DFT results

Calculations on the IrCl(CO)3 + Al → Ir(CO)3 + AlCl reaction with all species adsorbed on Ir(111) with harmonic transition-state theory on r2SCAN+rVV10//rev-vdW-DF2 (remark: the same calculation in rev-vdW-DF2 missed its lab check on barriers) yield a log10 of the forward rate constant in s⁻¹ (200 °C, per site at unit coverages) of 10.4, a log10 of the forward rate constant in s⁻¹ (300 °C, per site at unit coverages) of 10.8, a log10 of the forward rate constant in s⁻¹ (400 °C, per site at unit coverages) of 11.1 and a log10 of the backward rate constant in s⁻¹ (300 °C, per site at unit coverages) of -0.3.